Calculated properties

| Compound | Space group | Functional | Result |
|---|---|---|---|
| Al2 Ge2 O7 | No. 15 | r2SCAN+rVV10 | density 4.14 g/cc; E_hull (compound itself excluded from the hull) 48 meV per atom; cohesive energy per atom 5.75 eV/atom |
| K4V2O7 (potassium pyrovanadate) | No. 12 | DFT-HSE06 | calculated smallest valence-to-conduction band separation at the same k-point 5.12 eV |
| Na2ReO3 | C2/m | DFT-HSE06 | calculated bandgap 3.16 eV |
| CuCrP2S6 | C2 | r2SCAN+rVV10 | formation energy per atom -0.49 eV/atom |